DFT results

bare, unpassivated NiSi(010) (space group No. 62, Pnma setting, b shortest), surface Ni atom (bonded to 4 Si, and to Cl of the adsorbate; 0.2 Å above the adsorbate-free surface's top heavy atom; one of 2 alike) beside intact adsorbed SiMeCl3, adsorbate coverage of 0.89 per nm² | RPBE ΔSCF on r2SCAN+rVV10 geometries (remark: its lab check passed, but had no case like this; the thin slab distorts; the surface is metastable, as it has a lower form; at best metastable, as a reacted form is lower) | E$_{B}$(Ni 2p3/2) − E$_{B}$(substrate Ni 2p3/2): -0.86 eV